Computed values

| Formula | Space group | System | experiment | Theory | Remark | Result |
|---|---|---|---|---|---|---|
| IrCr$_3$ | Pm$\bar{3}$n | Pt$_{Ir}$ defect, substitution level 1/8 | - | PBEsol | - | substitution energy 0.18 eV |
| Y$_2$SiS | I4$_1$/amd | (001)-oriented surface, thickness t = 11.3 Å | - | r2SCAN | - | surface energy per unit area 0.78 J/m2 |
| AlFeMnNb | F$\bar{4}$3m | (110)-oriented surface, thickness t = 6.2 Å | - | PBEsol | - | DOS within ~0.2 eV of E$_F$ 0.913 states/eV per atom; spin polarisation in the vicinity of the Fermi level -32.77 %; maximum site-projected spin moment 2.680 μB |
| ZrTa4Nb3N8 | P3m1 | - | - | LDA | doubtful | DOS within ~0.4 eV of E$_F$ 0.257 states/eV per atom |
| NiCo$_3$Ir | Cm | - | - | HSE06 | - | DOS within ~0.4 eV of E$_F$ 0.296 states/eV per atom; spin polarisation in the vicinity of the Fermi level -15.79 %; maximum site-projected spin moment 2.237 μB |
| In$_4$AsSb$_3$ | C2/m | - | - | r2SCAN | - | formation enthalpy -0.07 eV atom⁻¹ |
| NbGaBa$_2$O$_6$ | P4/mmm | V$_{O}^{×}$ defect (next to 2 Ga), periodic cell with 30 atoms | - | r2SCAN | - | mean radial displacement of the defect's first coordination shell (positive outward) 0.149 angstrom; maximum host-atom displacement 0.150 angstrom |
| Pt$_4$LaGe$_{12}$ | Im$\bar{3}$ | - | - | r²SCAN+SOC | - | DOS within ~0.4 eV of E$_F$ 0.445 states/eV per atom |
| SnRa$_2$ | Fm$\bar{3}$m | (111)-oriented surface, thickness t = 19.6 Å | - | HSE06 | - | calculated direct band gap 0.660 eV |
| W$_2$SrO$_6$ | C2/m | (010)-oriented surface, thickness t = 13.2 Å | - | PBEsol | - | EA 4.60 eV |
| Ba2PtAl2 | R-3m | (11-20) surface, 8.6 Å film | - | HSE06 | - | WF 2.58 eV |
| TiV5 | Cmmm | (100) surface, 4.3 Å film | - | r2SCAN | - | WF 4.39 eV |
| Mn2Ga3 | P4/m | - | - | r2SCAN | - | formation enthalpy -0.16 eV atom⁻¹ |
| scheelite-type VLuO$_4$ | I4$_1$/a | Bi$_{Lu}$ defect, substitution level 1/8 | - | HSE06 | - | substitution energy 6.84 eV |
| romarchite (SnO) | - | Hf$_{Sn}$ defect, substitution level 1/16 | - | r²SCAN+rVV10 | - | a-axis lattice constant 3.792 angstrom; c lattice constant 4.662 angstrom; average nearest-neighbor distance at the 4-coordinate dopant site 2.037 angstrom; change in average atomic volume -2.239 % |
| La$_4$SrTe$_5$ | I4/mmm | (100)-oriented surface, thickness t = 9.1 Å | - | HSE06 | - | DOS within ~0.2 eV of E$_F$ 0.520 states/eV per atom |
| Mg2Y4MnCrB2 | I4/mmm | - | - | r2SCAN | - | formation enthalpy -0.13 eV atom⁻¹ |
| Mn$_6$CN$_2$ | P$\bar{3}$1m | (11$\bar{2}$0)-oriented surface, thickness t = 4.7 Å | - | r2SCAN | - | total magnetic moment per atom 2.32 μB per atom |
| ReMo$_2$NbS$_8$ | Imm2 | S$_{i}^{×}$ defect, periodic cell with 24 atoms | - | r²SCAN+D3(BJ) | doubtful: the cells may differ in a second way, such as a distortion that only some of them made, so their differences needn't come from the stated change | maximum host-atom displacement 1.001 angstrom |
| Ag$_5$Pd$_6$Mg | C2/m | V$_{Pd}^{×}$ defect (next to 7 Ag, 1 Mg and 4 Pd), periodic cell with 36 atoms | - | PBEsol | - | DOS within ~0.4 eV of E$_F$ 0.481 states/eV per atom |
| InPd$_2$Mg$_3$ | P4/mmm | (110)-oriented surface, thickness t = 4.4 Å | - | PBEsol | - | DOS within ~0.2 eV of E$_F$ 0.558 states/eV per atom |
| stannite CdCu$_2$SiTe$_4$ | - | Sc$_{Cu}$ defect, substitution level 1/8 | - | r2SCAN | doubtful: the moment doesn't fit the electron count, so bands are partly filled on this k-mesh | cell spin magnetic moment 0.838 μB; maximum site-projected spin moment 0.399 μB |
| BiLuO$_4$ | C2/c | V$_{Lu}^{×}$ defect, periodic cell with 24 atoms | - | HSE06 | - | mean radial displacement of the defect's first coordination shell (positive outward) 0.260 angstrom; maximum host-atom displacement 0.606 angstrom |
| Al$_5$Ga$_2$Sb$_7$ | R3m | - | - | PET-OMat-S (machine-learned potential) | - | bulk modulus K 48 GPa |
| TaFeRa$_2$O$_6$ | Fm$\bar{3}$m | Cl$_{O}$ defect, substitution level 1/24 | - | AM05+U | not the ground state | cell spin magnetic moment 19 μB; maximum site-projected spin moment 4.144 μB |
| Pt$_3$V | P6$_3$/mmc | - | Pt3V (phase not stated): ordered moment = 1 μB (for V, 1.7 K, atomically ordered) | HISS | doubtful: the run may have ended in a false, metastable or unconverged electronic or spin state | DOS within ~0.4 eV of E$_F$ 0.641 states/eV per atom; spin polarisation in the vicinity of the Fermi level 58.80 %; maximum site-projected spin moment 2.077 μB |
| Ta$_2$Si | I4/mcm | Pd$_{Ta}$ defect, substitution level 1/16 | - | optB88-vdW | - | DOS within ~0.4 eV of E$_F$ 0.570 states/eV per atom |
| B-V$_2$O$_5$ | - | C$_{O}$ defect (site 1 of 3), x_C = 10% | - | WC | - | cell spin magnetic moment 1.934 μB; maximum site-projected spin moment 0.389 μB |
| Nb3MoCo8 | P3m1 | neutral N interstitial, 36-atom cell, from the pure elements | - | SOGGA | doubtful: it includes the strain energy of another functional's geometry | formation enthalpy -0.91 eV |
| Li$_2$K$_2$SeTe | P4mm | P$_{Te}$ defect, substitution level 1/4 | - | r2SCAN | - | a-axis lattice constant 4.606 angstrom; c lattice constant 7.496 angstrom; average nearest-neighbor distance at the 4-coordinate dopant site 2.649 angstrom; change in average atomic volume -2.577 % |
| TaZrAlO$_6$ | P4$_2$nm | - | - | HSE06 | - | calculated widest DOS gap near the Fermi level E$_F$ 4.470 eV; calculated energy of the lowest unoccupied state relative to the highest occupied state 4.470 eV |
| AuK$_2$Cs$_3$As$_2$ | - | film, in (11$\bar{2}$0) orientation,, slab thickness of about 9 Å, indexed in the ordered cell, Au atoms nearest the surface replaced with Cu | - | PBEsol | - | ionization potential (IP) 2.21 eV |